Computed values

We ran r2SCAN+U on monoclinic manganese(II,III) oxide (C2/m) and found that its energy above hull (E_hull) is 27 meV atom⁻¹ and its mass density is 4.86 g/cm^3. Measurements on Mn3O4 (hausmannite, I41/amd) find a density of 4.873 g/cm³ (298 K, X-ray cell volume). We ran DFT (r2SCAN) on orthorhombic RbInH2 (Pnma) and found that its energy above hull (E_hull) is 12 meV atom⁻¹, its cohesion energy is 2.18 eV/atom and its mass density is 3.75 g/cm^3.